DFT results

Calculations on an O atom (bonded to 3 In and 1 Ga; 2.87 Å from the defect) at interstitial H (charge -1; as a hydroxyl; nearest metals Ga at 2.2 Å, In at 2.6 Å, In at 2.6 Å, Zn at 2.9 Å and In at 3.4 Å) in InGaZnO₄ (amorphous, quench rate = 270 K/ps) with LAK on r²SCAN geometries (remark: such values missed their lab check; a learned potential made the glass; it may ionize in a larger cell; metals trap two of the electrons, and in HSE06 such forms are almost never as stable as charge +1) yield a ¹⁷O quadrupolar coupling constant C_Q of -2.04 MHz.
With r2SCAN, we obtain for ZrO₂:(Al,Ta) in the polar Pca2₁ phase, on 6.25% and 6.25% of cation sites respectively (zero external stress, random alloy modelled by one Zr₂₈Al₂Ta₂O₆₄ SQS) (remark: not checked against measurements) a unit-cell parameter a of 5.295 Å, a b of 5.030 Å and a c of 5.070 Å.
With DD-PBE0, we obtain for interstitial F in amorphous In2O3 (at a site where it rests at charge -1 as a fluoride ion, with F bonded to In at 2.15 Å, In at 2.17 Å, Fermi level at the conduction band minimum, against ½F2) (remark: a learned potential made the glass; not checked against measurements; one site in one model) a formation energy at charge -1 of -2.80 eV.
With r2SCAN, we obtain for an isolated 1.76 nm thick (111) slab of elemental rhodium (space group Fm-3m, #225) (at 300 K, for charge transport in the [10-1] direction in a slab of 8 atomic planes) (remark: not checked against measurements; the relaxation wasn't fully converged; magnetic here, unlike the bulk, perhaps spuriously; its moments are unsure; functionals differ widely on its moments) a ballistic conductance per unit width G/W of 41.0 G₀/nm, a ballistic conductance per unit cross-sectional area of 1.81 ×10¹⁵ S/m², a ballistic G/A as a fraction of the bulk value of 0.782, a bulk-normalized conductivity (CRTA, same τ as bulk) of 0.638 and a majority-spin fraction of the ballistic conductance of 50 %.
Calculations on an O atom (bonded to 3 In and 1 Zn at 1.99 to 2.28 Å) in amorphous In-Zn oxide (In:Zn = 5:1) (defect-free, quenched sample 2) with r²SCAN with semicore states (remark: such values missed their lab check; a learned potential made the glass) yield a ¹⁷O quadrupolar coupling constant C_Q of -2.27 MHz.
With r²SCAN+SOC + Boltzmann transport with a constant mean free path, we obtain for strontium nickel arsenide (SrNi₂As₂) (space group I4/mmm, #139) (after r2SCAN structural relaxation) (remark: the same calculation in r2SCAN missed its lab check; so anisotropic that a polycrystal's value can lie far from the mean) an effective carrier density derived from the magnitude of the averaged Hall coefficient at 295 K of 83.6 ×10²² cm⁻³ and a Hall mobility per nm of mean free path at 295 K of 0.0620 cm2/V·s.
Calculations on the reaction Si-O + H2O → Si-OH + H-O of one molecule with one Si-O bond in Si₄O₅N₂ (amorphous) (one representative site, d(Si–O) = 1.62 Å, ∠Si–O–Si = 128°, attacked Si bound to 4 O, leaving O to 2 Si) with r²SCAN+rVV10 (remark: a learned potential made the glass; other bonds change too) yield a ZPE correction to the reaction energy (from the gas-phase molecule and pristine glass) of 0.11 eV.
With HSE06 on r²SCAN geometries, we obtain for Si on N's site at the I1 stacking fault on (0001) in AlN (space group P63mc) (charge -1) (remark: not checked against measurements) a dopant segregation energy at the site closest to the fault plane, taken from the side of the polar fault with the lower dopant energy, negative values meaning segregation is favored of -0.237 eV.
With r²SCAN+rVV10, we obtain for charge-compensated Y-doped tetragonal HfO₂ (P42/nmc) with Y on 6.25% of cation sites and vacancies on 1.56% of O sites (polar-phase (001) in-plane lattice, ε∥ = -1%, this phase in its lowest-energy epitaxial orientation, single quasirandom Hf₃₀Y₂O₆₃ supercell) (remark: not checked against measurements) a calculated band gap (counting any defect levels) of 4.9 eV.
Calculations on an O vacancy with added H and F near the interface of amorphous Al2O3 on bixbyite In2O3(001) (0.0 Å from interface 1, on the bixbyite In₂O₃ side) with TASK (remark: one site in one model; the same calculation in HSE06 missed its lab check) yield a +2/0 transition level above the VBM of bixbyite In₂O₃ of 2.42 eV.
With B3LYP-D4/C-PCM with no outer waters, we obtain for the aqueous species Co(C₃H₄N₂)₂(H₂O)₄²⁺ (octahedral, quartet, ligand bound by 2 ring N, protonated at ring N ×2; ligand, in any protonation state: imidazole) a shortest bond length from Co to the ligand's ring N of 2.073 Å, a longest bond length from Co to the ligand's ring N of 2.086 Å, a shortest Co–O(water) distance of 2.152 Å and a Co–H2O bond length (max) of 2.190 Å.
Calculations on Hf₀.₅Zr₀.₅O₂ (polar orthorhombic Pca2₁) doped with Ca on 6.25% of the cation sublattice and charge-balanced by vacancies on 3.12% of O sites ((001) film, -2% biaxial strain, one Hf₁₅Zr₁₅Ca₂O₆₂ SQS) with r²SCAN+rVV10 (remark: not checked against measurements) yield a unit-cell parameter a of 5.152 Å, a b of 4.944 Å and a c of 5.175 Å.